Computed values

[r2SCAN+rVV10] ZrRuP₂ (space group Pmn2₁, #31): total magnetic moment per atom = 0.0 μB per atom
[r2SCAN meta-GGA] Sc3Ge (space group Pnma): total magnetic moment per atom = 0.0 μB per atom
[r2SCAN+U] anatase hafnia: total magnetic moment per atom = 0.0 μB per atom
[r2SCAN meta-GGA] Ni2PdCu2 (space group I4/mmm) (remark: the magnetic order is undecided): total magnetic moment per atom = 0.0 μB per atom
[r2SCAN+U] Y₃GaO₆ (space group Ibca, #73): total magnetic moment per atom = 0.0 μB per atom
[r2SCAN meta-GGA] In₄WO₅ (space group P2₁/c, #14) (remark: the magnetic order is undecided): total magnetic moment per atom = 0.0 μB per atom
[r2SCAN+rVV10] MgIr₂Si₄O₁₂ (space group P1̄, #2): total magnetic moment per atom = 0.0 μB per atom
[r2SCAN+rVV10] MgGaBi (space group P3m1, #156): total magnetic moment per atom = 0.0 μB per atom
[r2SCAN+rVV10] ZnSnWSe₅ (space group P3m1, #156): total magnetic moment per atom = 0.0 μB per atom
[r2SCAN+U] Mn ferrite (MnFe₂O₄) (space group Imma, #74): total magnetic moment per atom = 0.7 μB per atom [expt.: MnFe2O4 (spinel, Fd-3m): saturation moment per atom = 0.657 μB]
[r2SCAN meta-GGA] TiV₃N₄ (space group Cmmm, #65): total magnetic moment per atom = 0.0 μB per atom
[r2SCAN+U] ZnMnO₂ (space group Pna2₁, #33): total magnetic moment per atom = 0.0 μB per atom
[r2SCAN+rVV10] Au2SnO4 (space group P-1): total magnetic moment per atom = 0.0 μB per atom
[r2SCAN meta-GGA] Ti₆MnGe (space group R3m, #160): total magnetic moment per atom = 0.0 μB per atom
[r2SCAN meta-GGA] NiP₂Se₇ (space group C2, #5): total magnetic moment per atom = 0.0 μB per atom
[r2SCAN+rVV10] Cr2Se2IBr (space group Pmm2) (remark: the magnetic order is undecided): total magnetic moment per atom = 1.0 μB per atom
[HSE06+D3] C₂₄H₂₀O₂N₈S₁₆ (space group P1̄, #2): total magnetic moment per atom = 0.0 μB per atom
[r2SCAN meta-GGA] BaYZrPdAu (space group P4/nmm, #129): total magnetic moment per atom = 0.0 μB per atom
[HSE06 hybrid DFT] Sr₂La₄Al₅OsO₁₈ (space group P3̄, #147): total magnetic moment per atom = 0.0 μB per atom
[r2SCAN+rVV10] Zr₂Te₃F₂ (space group P2₁/c, #14): total magnetic moment per atom = 0.0 μB per atom
[r2SCAN meta-GGA] Ti₁₀NbW₂MoN₁₄ (space group P1, #1): total magnetic moment per atom = 0.0 μB per atom
[r2SCAN meta-GGA] Pd₅Ag₂Si₃ (space group Cmc2₁, #36): total magnetic moment per atom = 0.0 μB per atom
[r2SCAN meta-GGA] BaWCu₂ (space group R3̄m, #166) (remark: the magnetic order is undecided): total magnetic moment per atom = 0.1 μB per atom
[r2SCAN meta-GGA] double perovskite LiBa₂ReO₆ (space group Fm3̄m, #225): total magnetic moment per atom = 0.0 μB per atom